Computed values

Al$_5$Ga$_2$P$_2$As$_5$ in R3m
functional: PBE+D3
formation energy: -0.50 eV per atom

K4Br3Cl in Im-3m
functional: DFT-LDA
remark: doubtful: it includes the strain energy of another functional's geometry
formation energy: -1.98 eV per atom

B$_2$NP in Amm2
functional: DFT-LDA
remark: doubtful: it includes the strain energy of another functional's geometry
formation energy: -0.35 eV per atom

zirconium tungsten silicide ZrW$_3$Si$_8$ in Cm
functional: r2SCAN meta-GGA
remark: doubtful: it includes the strain energy of another functional's geometry
formation energy: -0.06 eV per atom